Simulation summary

With r²SCAN (our DFT code, on a learned potential's structure, mesh ang: 28, transmission mesh ang: 130), we obtain for a Σ3(111) grain boundary in Ir with C in hole 1, in a 2-fold cell a resistance-area product of 0.523 fΩ m².
With LDA (CP2K, unrelaxed, basis: double-ζ polarised, mesh ang: 28, reach ang: 12, transmission mesh ang: 130), we obtain for a Σ5(210) grain boundary in Cu with O in hole 1, in a 2-fold cell a resistance-area product of 0.501 fΩ m².
With r²SCAN (our DFT code, on a learned potential's structure), we obtain for a Σ3(112) grain boundary in Ir with F in hole 1 a resistance-area product of 0.776 fΩ m².
Calculations on a GB in Ru with boundary plane (10-14) with r²SCAN (CP2K, on a learned potential's structure, mesh ang: 28, transmission mesh ang: 130) yield a resistance-area product of 0.606 fΩ m².
Calculations on a Σ5(310) grain boundary in Cu with C in hole 1 with r²SCAN (CP2K, on a learned potential's structure, mesh ang: 28, transmission mesh ang: 130) yield a resistance-area product of 0.615 fΩ m².
Calculations on a Σ7(123) grain boundary in Mo with C at interstitial site 1 with r²SCAN (CP2K, on a learned potential's structure, transmission mesh ang: 130) yield a resistance-area product of 0.848 fΩ m².
With r²SCAN (our DFT code, on a learned potential's structure), we obtain for a Σ17(410) grain boundary in Cu with C in hole 1 and O in hole 3 and C for its roomy atom a resistance-area product of 1.250 fΩ m².
Calculations on the Ru (11-23) GB co-doped with S (interstitial positions 1 and 2) and C (small-volume substitutional position) and containing a vacancy at the large-volume site with r²SCAN (CP2K, on a learned potential's structure, mesh ang: 28, transmission mesh ang: 130) yield a resistance-area product of 0.994 fΩ m².